Simulation summary

Crystal  Space group  Case  Theory  Remark  Result  experimental value
ZrNbC₂  I4₁/amd  -  r2SCAN, for the best-conducting or the mean polarisation  above a zero of ε1 at 1.67 eV that is too damped to count  lowest plasmon energy ħω_p (highest-conductivity or averaged polarization) 16.91 eV  -
L10 NiPt  -  -  r2SCAN meta-GGA  -  ⟨ε2^inter⟩ (λ = 800–2500 nm) 42.3; volume-normalized absorption cross-section of a small spherical particle in water, averaged over λ = 700–1350 nm 3.1 μm² per μm³; volume-normalized absorption cross-section of a small spherical particle in water, averaged over λ = 400–700 nm 13.4 μm² per μm³  -
BaGeS₃  P2₁/c  -  r2SCAN with the gap of HSE06, with independent particles  -  imaginary part of the film's refractive index at 193 nm 1.36; n (film, λ = 193 nm) 2.86  -
FeGe2  I4/mcm  -  r2SCAN meta-GGA  -  atomic volume 14.3 Å^3/atom  -
marcasite-type RuAs₂  Pnnm  -  r2SCAN meta-GGA  -  largest eigenvalue of κ_lat (r2SCAN, phonon BTE, T = 300 K) 36.75 W/m·K  -
LaZnPO  P4/nmm  -  derived from AMSET without the carriers' screening of phonons (r2SCAN's bands fitted to HSE06's, with spin-orbit coupling), and from the phonons' Boltzmann equation (r2SCAN+rVV10)  -  maximum p-type thermoelectric figure of merit at 600 K (κL scaled from 300 K) 0.145  -
Heusler Cu2TiIn  Fm-3m  -  phonons alone in r2SCAN, at 300 K  -  conduction-electron mean free path at 300 K calculated with r2SCAN plus any correction for spin-orbit interaction 6.9 nm; r2SCAN electron-phonon resistivity at 300 K, SOC-corrected where applicable 18.41 micro-ohm cm  -
La₄Ti₅Si₄O₂₂  C2/m  -  r2SCAN meta-GGA  -  D_calc 4.93 g/cc; energy above the lowest-energy combination of other phases -3 meV per atom; cohesive energy per atom 6.83 eV per atom  -
Ba2Ir5B4  Fmmm  -  r2SCAN meta-GGA  -  calculated VBM–CBM gap 0.00 eV  -
AgMg2GaS4  Pmn21  -  TASK  -  calculated VBM–CBM gap 3.92 eV  -
BiSc(BO₃)₂  R3̄  -  r2SCAN's bands fitted to HSE06's (with spin-orbit coupling)  -  band gap used in the calculation (HSE06 with spin-orbit coupling) 4.28 eV  -
ZrNb3In2C2  P3m1  -  r2SCAN meta-GGA  -  λ⟨ω²⟩ (r2SCAN, with any SOC correction) 339 meV²; logarithmic average phonon frequency ω_log 22.9 meV  -
CdClF  R3̄m  -  r2SCAN+rVV10  -  atomic volume 18.7 Å^3/atom  -
Cd₄GeSe₆  Cc  -  r2SCAN meta-GGA  -  net spin moment 0.00 μB per atom  -
RuNbO₄  I4₁md  -  r2SCAN meta-GGA  -  D_calc 6.39 g/cc; energy above the lowest-energy combination of other phases 18 meV per atom; cohesive energy per atom 6.13 eV per atom; electronic density of states at the Fermi level N(EF) 0.11 per eV per atom  -
brizziite (NaSbO₃)  -  -  r2SCANh  -  calculated direct band gap 4.79 eV; D_calc 4.99 g/cc; energy above the lowest-energy combination of other phases -86 meV per atom  band gap 3.6 eV (ilmenite), density 4.8 g/cm³ (powder, commercial grade, about 95% pure)
MnC₆H₂O₄N₂·2H₂O  P1̄  -  HSE06 hybrid DFT  -  calculated VBM–CBM gap 2.42 eV  -
Ba₂BiIrO₆(101̄1) surface  R3̄  -  r2SCAN meta-GGA  -  valence band maximum below the vacuum level 2.97 eV  -
Ti3GeC  Cmcm  -  r2SCAN meta-GGA  -  formation energy -0.86 eV per atom  -
Bi2TiO5  Cmc21  temperature: 300, mass of: Bi, mass: 47.9  Boltzmann equation in r2SCAN, with Bi's mass set to 47.9  -  off-diagonal share of the phonon thermal conductivity at 300 K from r2SCAN Boltzmann transport with one atomic species assigned a different mass 39.12 %; four-phonon contribution to the total scattering rate of heat-carrying phonons at 300 K with one element's mass modified (BTE, r2SCAN) 22.7 %; Λ50 at 300 K (phonon BTE, r2SCAN, mass of one element changed) 4.5 nm; r2SCAN phonon thermal conductivity in the a direction at 300 K from Boltzmann transport theory with one element's mass artificially altered 1.58 W/m·K; b-axis lattice thermal conductivity at 300 K (BTE, r2SCAN) with the atomic mass of one element changed 1.73 W/m·K; phonon thermal conductivity in the c direction at 300 K from the BTE with r2SCAN force constants and one element assigned a different mass 1.92 W/m·K  -
CuHg2InS4  I-42m  (001) surface  r2SCAN meta-GGA  -  surface energy per unit area 0.29 J m⁻²  -
Sc₂Hf₂N₃  C2/m  -  Eliashberg theory (on r2SCAN's linear response, with PBEsol's spin-orbit correction)  -  linear specific heat coefficient γel (r2SCAN, incl. any SOC correction) 5.92 mJ/(mol K²); superconducting transition temperature from anisotropic Eliashberg theory in r2SCAN, including any correction for spin-orbit coupling 0.0 K; electron-phonon coupling constant λ 0.30; superconducting critical temperature Tc from the isotropic Eliashberg equations 0.0 K; λ⟨ω²⟩ (r2SCAN, with any SOC correction) 531 meV²; r2SCAN logarithmically averaged phonon energy ħω_log, with the spin-orbit coupling correction if any 32.4 meV  -
InAl₂N₃  Cmc2₁  -  r2SCAN, without spin-orbit coupling, over all directions  -  electron effective mass m* 0.28 m₀  -
Sc₂WO₆  P4₂/mnm  -  HSE06 hybrid DFT  -  calculated direct band gap 3.95 eV; calculated band gap including spin-orbit coupling 3.86 eV  -